Calculated properties

tetragonal (P4mm) KNbO3(001) sandwiched between short-circuited Ag(001) electrodes, 17 cation planes thick, ending in NbO2, fcc Ag strained to fit the film, started as one domain, polarity named as it started, at the interface that the polarization points away from / r2SCAN+rVV10 (remark: not checked against measurements; the film split into two opposed domains, so its polarization and field are only means) / areal number density of film O to electrode Ag contacts: 12.7 per nm² / minimum distance between O in the film and Ag in the electrode: 2.48 Å / ⟨d⟩ of O(film)–Ag(electrode) contacts: 2.48 Å / areal number density of film Nb to electrode Ag contacts: 25.4 per nm² / minimum distance between Nb in the film and Ag in the electrode: 3.37 Å / ⟨d⟩ of Nb(film)–Ag(electrode) contacts: 3.37 Å